First-principles data

Mg3InB4 [No. 187] by r2SCAN => net spin moment 0.00 μB/atom